According to PBEsol ΔSCF on r2SCAN+rVV10 geometries, a Br atom (bonded to H, and to Zr of the surface) of intact adsorbed HBr on (-111)-oriented monoclinic ZrO2 after surface hydroxylation (4.5 × 10¹⁴ OH/cm² in bridging sites) (coverage 0.75 per nm²) (remark: its lab check passed, but had no case like this; at best metastable, as a reacted form is lower) has a Br 3d5/2 core ionization energy (relative to the vacuum level of the surface with no adsorbate, calibrated using one experimental peak) of 76.29 eV. According to HSE06 on r2SCAN geometries, an O atom (bonded to 1 In and 2 Ga; 3.17 Å from the defect) at interstitial H (charge -1; as H on metal; nearest metals Zn at 1.8 Å, In at 1.8 Å, In at 2.7 Å, Zn at 3.3 Å and Zn at 3.3 Å) in amorphous In-Ga-Zn oxide (In:Ga:Zn = 3:2:1) (remark: such values missed their lab check; a learned potential made the glass; usually not the lowest form at this charge) has a ¹⁷O quadrupole coupling C_Q (eQV_zz/h) of 5.76 MHz. At the r²SCAN level, a Hf_i center in boron nitride (space group F-43m) (in the lowest form on its migration path) (remark: not checked against measurements) shows a ΔV_rel (q = +2, EF = EV) of 27.2 Å^3 and a ΔV_rel (q = +2, EF = EC) of 28.3 Å^3. At the r²SCAN level, an O atom (bonded to 1 In and 2 Ga at 1.82 to 2.15 Å) in a-In–Ga–Zn–O with cation ratio In:Ga:Zn = 1:3:2 (defect-free, quenched sample 8) (remark: such values missed their lab check; a learned potential made the glass) shows a ¹⁷O quadrupole coupling C_Q (eQV_zz/h) of 5.12 MHz and a quadrupolar asymmetry of 0.30. According to ωB97M-V with measured sublimation enthalpies and rev-vdW-DF2's formation energy of the solid, the reaction ScCp2Cl(g) + 2 SiH4(g) → ScSi(s) + 2 CpH(g) + SiH3Cl(g) + 3/2 H2(g) (remark: this method missed its lab check) has a ΔH_rxn(298 K) of 1.70 eV. According to r2SCAN+rVV10//rev-vdW-DF2, CoCl adsorbed on the mixed aluminum/cobalt-terminated (110) face of CoAl already covered with 5.5 C2H5 species per square nanometer (0.91 nm² cell) (remark: the same calculation in rev-vdW-DF2 missed its lab check on clean surfaces; the energy of spin polarization is rev-vdW-DF2's; the program warned about an electronic state; the search may have missed a lower arrangement of the layer; the slab's lower magnetic state isn't used) has a reaction energy of formation from solid cobalt, gaseous HCl and gaseous H2 of -0.23 eV. According to r2SCAN with half a core hole, an O atom (of a hydroxyl; neighbours Ga at 1.85 Å (which has 4 O), Ga at 2.09 Å (5 O); H at 0.987 Å; 0.99 Å from the defect) at interstitial H (charge +1; as a hydroxyl; nearest metals Ga at 2.3 Å, Ga at 2.4 Å, Ga at 2.6 Å, Zn at 2.6 Å and Zn at 3.0 Å) in amorphous Ga-Zn oxide (Ga:Zn = 2:1) (1 eV broadening, energy scale calibrated to ZnO's measured peak) (remark: such values missed their lab check; a learned potential made the glass) has an oxygen K-edge photoabsorption onset (defined by σ reaching 0.25 Mb) of 533.55 eV, an O K-edge XAS intensity-weighted average energy (IWAE, 528–548 eV) of 540.52 eV, an O K-edge XAS peak position (1st of 2 peaks) of 535.1 eV and an O K-edge absorption peak energy (2nd of 2 peaks) of 541.5 eV. At the r²SCAN level, a Ga atom (bonded to 4 O; 3.97 Å from the defect) at interstitial H (charge -1; as a hydroxyl; nearest metals Zn at 2.5 Å, Ga at 2.5 Å, Zn at 2.6 Å, Ga at 2.7 Å and Zn at 2.8 Å) in a-In–Ga–Zn–O with cation ratio In:Ga:Zn = 1:1:2 (remark: not checked against measurements; a learned potential made the glass; metals trap two of the electrons, and in HSE06 such forms are almost never as stable as charge +1; includes a lasting rearrangement of the glass; without the cell's charged background, about 0.2 eV higher per unit of positive charge; with the core hole its sign may differ) shows an initial-state Ga 1s core-level shift (CLS) from the mean Ga binding energy in the defect-free film of 0.23 eV and an initial-state chemical shift of the Ga 1s XPS binding energy from the same atom's defect-free value of -0.14 eV. At the r²SCAN level, heavily sulfur-doped BAs (F-43m, 1.1×10²¹ dopant atoms/cm³ on 3.12% of the arsenic sites) (periodic array of neutral dopants, at the undoped r2SCAN lattice, no spin-orbit coupling) (remark: not checked against measurements) shows a VBM energy of the doped crystal relative to the pristine VBM, after alignment at the host cores of -0.085 eV, a VBM spectral weight of 98 %, a S-projected weight of the valence-band edge of 1.1 %, a ΔEC on doping (host-core aligned) of -0.106 eV, an unfolded spectral weight of the conduction band minimum of 96 % and a percentage contribution of sulfur to the conduction band minimum (CBM) of 5.8 %. At the ωB97M-V//ωB97X-D3(BJ) level, an intermediate of the vapour-phase reaction MoOF4 + Si(OSiH3)3 → MoF4 + Si(O)(OSiH3)3 (doublet, with both the old and the new bonds; second reactant: a molecular model of an E′ centre, which is a threefold Si with an unpaired electron; surface modeled: silica) (remark: not checked against measurements) shows a H(298 K) − ΣH(free reactants, 298 K) of -313.3 kJ/mol. At the rev-vdW-DF2 level, NiO(iPr-dad) adsorbed on Ni(111) (iPr-dad: 1,4-diisopropyl-1,4-diazabutadiene) (remark: this method missed its lab check) shows a formation energy relative to Ni(s), CH4(g), NH3(g), H2O(g) and H2(g) of 6.08 eV. According to r²SCAN, O on C's site at the perfect screw dislocation in SiC (space group F-43m) (Burgers vector 1/2⟨110⟩, line along ⟨110⟩, core structure: glide set, reconstructed with a double period, one defect per 12.3 Å of line) (remark: not checked against measurements) has a (+2/+1) transition level above the bulk valence band maximum for the defect at the dislocation core of 0.69 eV, a (+1/0) transition level above the bulk valence band maximum for the defect at the dislocation core of 1.23 eV, an ε(+2/+1) − E_VBM in the bulk of 1.43 eV and an ε(+1/0) − E_VBM in the bulk of 1.69 eV. According to r2SCAN+rVV10, an O vacancy near the interface of SiO2 on Ge(001) (0.5 Å into the amorphous SiO2 from interface 1, total charge 0, reaction: Si-Ge + H2 → Si-H + H-Ge) (remark: one path at one site in one model; an end point may not be fully relaxed; may include a change elsewhere in the stack; more than one step, with one saddle converged; not checked against measurements) has an ETS relative to neutral site + H2(g) of 1.79 eV. According to r²SCAN, an In atom (bonded to 4 O and 1 H; to 5 O without the defect; 1.95 Å from the defect) at an O vacancy holding one H (charge +1; as H on metal; the missing O was bonded to 1 In and 2 Ga; nearest metals Ga at 1.7 Å, In at 2.2 Å, Ga at 2.4 Å, In at 3.2 Å and Ga at 3.6 Å) in a-InGaO (In:Ga = 1:2) (remark: not checked against measurements; a learned potential made the glass; without the cell's charged background, about 0.2 eV higher per unit of positive charge; with the core hole its sign may differ) has an initial-state In 1s core-level shift (CLS) from the mean In binding energy in the defect-free film of 0.74 eV and an initial-state chemical shift of the In 1s XPS binding energy from the same atom's defect-free value of 0.50 eV. According to transition-state theory with Eckart tunneling on ωB97M-V//ωB97X-D3(BJ), the gas-phase ligand exchange Sc(Me-amd)Cp2 + SiH3N(CH3)2 → Sc(N(CH3)2)Cp2 + SiH3N(C(CH3)(NCH3))(CH3) (Me-amd: N,N'-dimethylacetamidinate) (remark: not checked against measurements) has a log₁₀ reaction probability per collision (100 °C, high-pressure limit) of -17.8, a log₁₀ reaction probability per collision (200 °C, high-pressure limit) of -15.7, a log₁₀ reaction probability per collision (300 °C, high-pressure limit) of -14.4 and a log₁₀ reaction probability per collision (400 °C, high-pressure limit) of -13.4. At the ωB97M-V/SMD//B3LYP-D4 level, the first transition state encountered when aqueous F⁻ breaks the Si-O bond of Si(OSiH3)F2-OSiH3 (a cluster representing SiO2) (4 further explicit waters, etchant at 1 mol/L, associative path; at this point: Si-F forms) shows a Wiberg bond index (WBI) for the Si-O bond to the departing group of 0.75, a q_IAO(central Si) of 2.03 e, an IAO charge on the leaving O of -1.01 e and a Wiberg bond index of the forming Si–F bond of 0.15. At the optB88-vdW//rev-vdW-DF2 level, BH2OC(CF3)(CHC(CF3)(O))* → BHOC(CF3)(CHC(CF3)(O))* + H* on Ru(0001) (remark: the same calculation in rev-vdW-DF2 missed its lab check; a lower, chelated state may have been missed; DFT didn't follow the whole path) shows an ETS − EIS, with the adsorbed reactant as initial state of 0.09 eV. At the HSE06 level, an added O atom (bonded to 3 Ga at 1.88 to 1.89 Å; 1.1 Å into the GaN from the interface at the N face (000-1) of GaN) at an N dangling bond (backed by three Ga) with O in place of the N (charge 0; 1.1 Å into the GaN from the interface at the N face (000-1) of GaN) in a stack of SiO2 on the polar faces of GaN (remark: one small model of the interface) shows a q_IAO(O) in the ground state of -0.73 e. According to r2SCAN+rVV10, the reaction Al-O + H2O → Al-OH + H-O of one molecule with one Al-O bond in LaAlO3 glass (at one 1.73 Å bond picked as typical, with the attacked Al bonded to 4 O, and the leaving O to 2 Al and 2 La at angles of 84°, 118° and 131° to the bond) (remark: this method missed its lab check on reaction energies; a learned potential made the glass; other bonds change too; the search is unsure in glasses with a metal; the attacked bond doesn't fully break) has a reaction energy ΔE referenced to the isolated molecule and the bare glass, negative if favorable of 0.85 eV. At the HSE06 on r2SCAN geometries level, an O atom (neighbours Zn at 1.93 Å (which has 4 O), Zn at 1.96 Å (3 O), Zn at 2.03 Å (4 O), Zn at 2.05 Å (4 O); 3.23 Å from the defect) at an O vacancy holding one H (charge 0; as H on metal; the missing O was bonded to 4 Zn; nearest metals Zn at 1.9 Å, Zn at 1.9 Å, Zn at 2.2 Å, Zn at 2.7 Å and Zn at 2.9 Å) in amorphous Ga-Zn oxide (Ga:Zn = 1:5) (remark: not checked against measurements; a learned potential made the glass; it may ionize in a larger cell; this form is never the stable one in HSE06) shows a ¹⁷O isotropic hfcc of -46.2 MHz, a ¹⁷O hyperfine principal value (smallest in magnitude) of -38.5 MHz, an intermediate-magnitude principal value of the ¹⁷O hyperfine tensor of -38.7 MHz and a ¹⁷O hyperfine principal value (largest in magnitude) of -61.3 MHz. At the harmonic transition-state theory on RPBE//rev-vdW-DF2 level, dissociation of adsorbed C2H2 into 2 adsorbed CH on Ir(100) shows a log10 of the forward rate constant in s⁻¹ at 200 °C of 0.3, a log10 of the forward rate constant in s⁻¹ at 300 °C of 2.6, a log10 of the forward rate constant in s⁻¹ at 400 °C of 4.2, a log10 of the reverse reaction rate per site in s⁻¹ at unit coverages and 300 °C of -2.1 and a common logarithm of the reaction probability per molecule striking the surface from the gas at 300 °C of 0.0. At the r2SCAN+rVV10//rev-vdW-DF2 level, the reaction Rh(CH2CHCHCH2)(Cp)* + O* → Rh(CH2CHCHCH)(Cp)* + OH* on Rh(100) (remark: the same calculation in rev-vdW-DF2 missed its lab check; an adsorbate's ring lies on the surface, and has nearly left its metal) shows an ETS − EIS, with the reactants adsorbed separately as the initial state of 1.25 eV. At the PBEsol on r2SCAN geometries level, one impact of a neutral 25 eV H atom on monolayer WS2 (incident along the normal, on a line that passes 0.49 Å from S at the top and 1.42 Å from W 1.6 Å below the top, slab at 0 K, at the moment of the greatest force on the projectile) (remark: not checked against measurements; the pseudopotentials make the closest collision's repulsion too low; one trajectory, not a mean) shows a potential energy relative to the slab at rest and the projectile at infinity of 23.17 eV. At the ωB97M-V//ωB97X-D3(BJ) level, the gas-phase formation of Ta(CH3O)3(OH)2 and CH3OH from Ta(CH3O)4(OH) and H2O by protonolysis (remark: this method missed its lab check on transition metals' reaction enthalpies) shows an enthalpy of reaction at 298 K of 9.9 kJ/mol, a ΔG of reaction at 100 °C and 1 bar of 1.5 kJ/mol, a ΔG of reaction at 200 °C and 1 bar of -1.2 kJ/mol, a ΔG of reaction at 300 °C and 1 bar of -4.0 kJ/mol and a ΔG of reaction at 400 °C and 1 bar of -6.9 kJ/mol.